{"compound": "CaPdAl6", "space_group": "No. 123", "method": "r2SCAN meta-GGA", "cell volume per atom [Å³ per atom]": 19.3}
{"compound": "Zr2N2Se", "space_group": "No. 71", "method": "r2SCAN meta-GGA", "cell volume per atom [Å³ per atom]": 18.0}